Calculated properties

r2SCAN+rVV10 run on low-cristobalite SiO₂(101) (single-silanol coverage: 4.9 nm⁻²), band of the antisymmetric Ru-C stretch of CH bonded to two C and Ru (mixed with the skeletal bend at CH bonded to two C and Ru; one mode per cell) at the reacting site before the step O-Ru(C5H5)* + HCOOH → O-Ru(O2CH)* + CpH (earlier: RuCp2 binds at O-H and loses Cp as CpH), 1.6 nm² cell finished: mean length of the stretching bonds = 2.087 Å, Cartesian force constant between the bond's two atoms (along the bond) = 9.7 eV/Å², share of the named motion in the band = 68 %